1. ordered Ga0.625Al0.375Sb [Amm2, #38]: PBEsol m_h* (harmonic average over directions) 0.078 m0
2. Ca4PI5 [C2/m, #12]: HSE06 V/N 36.5 Å3/atom
3. Hg2Zn4S5Se [R3m, #160], biaxially strained by +2% in the (0001) plane: CAM-B3LYP calculated E_g^dir 4.078 eV, total energy per atom referenced to zero strain 6.939 meV atom⁻¹, average in-plane stress (tensile positive) 2.413 GPa
4. Nb4Mn [I4/m, #87], biaxially strained by +3% in the (001) plane: AM05 average DOS within approximately ±0.2 eV of the Fermi level 0.913 states/eV per atom
5. CaCuIn2 [Cmcm, #63]: HSE06 average DOS within approximately ±0.2 eV of the Fermi level 0.267 states/eV per atom
6. Bi3SbS4Te2 [Cm, #8]: PET-OMAD-S+D3(BJ) (machine-learned potential) formation energy -0.39 eV atom⁻¹
7. full-Heusler Co2MnSb: r2SCAN lattice parameter along the a axis 5.974 Å, density ρ 9.179 g/cc, average nearest-neighbor distance 2.587 Å, d_min(Co–first shell) 2.587 Å, largest Co–ligand distance in the first coordination shell 2.587 Å
8. In2Al2NP3 [Pmm2], -3% uniaxial strain along [010]: GFN1-xTB (tight binding) softest optical mode frequency at q = 0 (negative if unstable) 51.59 cm⁻¹